Simulation summary

We ran PET-MAD-S 1.6 (machine-learned potential) on neutral V_Ga in CaAg3Ga2 (P6/mmm, No. 191) (36-atom cell, from the pure elements) and found that its formation energy is 1.01 eV. We ran SG4 on neutral V_Sn in Nb5MoSn2 (P-4m2, No. 115) (32-atom cell, from the pure elements) (remark: doubtful: it includes the strain energy of another functional's geometry) and found that its formation energy is 5.35 eV. We ran DFT (PBEsol) on a neutral Sc-on-Ni antisite in Sc4Ru2NiGa (R-3m) (32-atom cell, from the pure elements) and found that its formation energy is 1.86 eV. We ran DFT (PBEsol) on neutral V_Te (site 2 of 2) in Cd7HgS6Te2 (P3m1, No. 156) (48-atom cell, from the pure elements) and found that its formation energy is 1.30 eV. When neutral Sn_Si (site 4 of 5) in Sn2Si5C (Pm, No. 6) (32-atom cell, from the pure elements) is calculated with HSE06 hybrid DFT (remark: doubtful: it includes the strain energy of another functional's geometry), the formation energy is -0.73 eV. When neutral B_i in YAlSi (P31m, No. 157) (27-atom cell, from the pure elements) is calculated with HSE06 hybrid DFT (remark: doubtful: it includes the strain energy of another functional's geometry), the formation energy is 0.52 eV. When neutral V_N (site 4 of 6) in BaWN3 (P1, No. 1) (30-atom cell, from the pure elements) is calculated with DFT-LDA (remark: doubtful: it includes the strain energy of another functional's geometry), the formation energy is 3.22 eV. We ran PET-MAD-S 1.6 (machine-learned potential) on neutral Bi_Rh in RhAu2Bi4 (C2/m, No. 12) (28-atom cell, from the pure elements) and found that its formation energy is 1.73 eV.